Formula & Symmetry & Theory & Result \\
\hline
Ce3MgAlS7 & P63 & r2SCAN & ρ 4.25 g/cm³; energy above the convex hull of competing phases -8 meV/atom; energy of cohesion 5.24 eV atom⁻¹ \\
GeAs$_{2}$S & Pmmn & r2SCAN+D4 & E$_{form}$ -0.16 eV atom⁻¹ \\